Calculated properties

amorphous InGaZnO4 (cooled at 3 K/ps), O atom (bonded to 1 Ga and 2 Zn; 3.75 Å from the defect) at an O vacancy (charge +2; the missing O was bonded to 1 In and 1 Ga; nearest metals In at 2.3 Å, Zn at 2.9 Å, Ga at 3.1 Å, In at 3.2 Å and In at 3.3 Å) by LAK on r2SCAN geometries (remark: such values missed their lab check; a learned potential made the glass; includes a lasting rearrangement of the glass) => quadrupole coupling C_Q of ¹⁷O 5.24 MHz
amorphous In-Ga-Zn oxide (In:Ga:Zn = 5:1:3), O atom (bonded to 3 In at 2.08 to 2.17 Å), defect-free, quenched sample 6 by LAK on r2SCAN geometries (remark: such values missed their lab check; a learned potential made the glass) => quadrupole coupling C_Q of ¹⁷O 4.57 MHz
amorphous Ga2O3, O atom (bonded to 3 Ga; 3.91 Å from the defect) at interstitial H (charge -1; as a hydroxyl; nearest metals Ga at 2.4 Å, Ga at 2.5 Å, Ga at 2.8 Å, Ga at 3.0 Å and Ga at 3.0 Å) by LAK on r2SCAN geometries (remark: such values missed their lab check; a learned potential made the glass; metals trap two of the electrons; includes a lasting rearrangement of the glass) => quadrupole coupling C_Q of ¹⁷O 5.71 MHz
amorphous GaZnO_x (Ga/Zn = 1/5), O atom (bonded to 4 Zn; 2.80 Å from the defect) at interstitial H (charge +1; as a hydroxyl; nearest metals Zn at 2.4 Å, Zn at 2.5 Å, Zn at 2.6 Å, Zn at 2.8 Å and Zn at 2.8 Å) by r²SCAN (remark: such values missed their lab check; a learned potential made the glass) => quadrupole coupling C_Q of ¹⁷O 2.03 MHz, field-gradient asymmetry η 0.83